ReTc3O (rhenium technetium oxide) (P-3m1, no. 164) / r2SCAN / crystal density: 12.17 g/cm3 / signed distance to the hull of all other phases (positive above): 19 meV per atom / electronic density of states at the Fermi level N(EF): 0.60 per eV per atom